Formula, Space group, System, Method, Remark, Result
Hf3Zr3GaBi2, P-62m, "(10-10) surface, 6.6 Å film", GGA-PBEsol, -, DOS near EF (about ±0.2 eV) 1.204 states/eV per atom
calcium monoaluminate, #11, "Ca-site Rh, sublattice concentration 1/4", TM, -, total magnetic moment per cell 3.001 Bohr magnetons; largest single-site spin moment (m_max) 2.299 Bohr magnetons
Ga2Pd2PtRh, #26, -, HSE, doubtful: it includes the strain energy of another functional's geometry, ΔEf -0.8 eV per atom
Au12Pd3V, #123, -, r²SCAN, -, a-axis lattice constant 4.086 Å; c-axis lattice parameter 16.15 Å
BaPt2AsSb, P21/m, "(010) surface, 9.3 Å film", GGA-PBEsol, "doubtful: the cells may differ in a second way, such as a distortion that only some of them made, so their differences needn't come from the stated change", surface energy γ 0.8 J m-2
TiPdZnAl, F-43m, "(110) surface, 8.7 Å film", HSE, -, vacuum work function 4.5 eV
Al2GaPSb2, #8, "P-site As, sublattice concentration 1/6", HSE, -, computed max. energy gap near EF 1.369 eV; computed ε(lowest unoccupied) − ε(highest occupied) 1.369 eV
MnRbO2, #2, "neutral O vacancy (site 4 of 6), relative to the pure elements, supercell of 24 atoms", r2SCAN+rVV10, "not the ground state; doubtful: the run may have ended in a false, metastable or unconverged electronic or spin state", formation energy E_f 4.6 eV
PdLi2Br6, #162, "2D sheet, thickness 1 layer", SevenNet-l3i5+D3(BJ) (machine-learned potential), -, ΔEf -1.0 eV per atom
PdPt3Te8, #12, "Te-site I (site 1 of 3), sublattice concentration 1/24", SG4, -, DOS near EF (about ±0.4 eV) 0.430 states/eV per atom
Y2CaAs2(100) surface, #127, slab thickness = 7.8 Å, GGA-PBEsol, -, surface energy γ 1.4 J m-2
Ru7Zr4Si6, #229, "Zr-site Hf, sublattice concentration 1/8", GGA-PBEsol, -, ΔE_sub 0.1 eV